Computed values

Mg4Pt3AuGa2 (space group C2, no. 5), +3% isotropic strain within the (001) plane by r2SCAN+SOC → electronic density of states near the Fermi level (within about 0.2 eV) 0.283 states/eV per atom, strain energy per atom 16.79 meV per atom, average of the two in-plane principal stresses (tension taken as positive) 4.819 GPa